## In_Ge at the a-Ti$_{0.33}$(Si,Ge)0.67/Si$_{0.5}$Ge$_{0.5}$ interface (layer 3, site 4, neighbors: 1 Ti + 1 Ge + 3 Si, sample 4)
r2SCAN results
added volume ΔV from the dopant: 6.50 Å3
residual energy after dopant removal: 0.00042 eV
magnitude of the irreversible volume change left after dopant removal: 0.081 Å3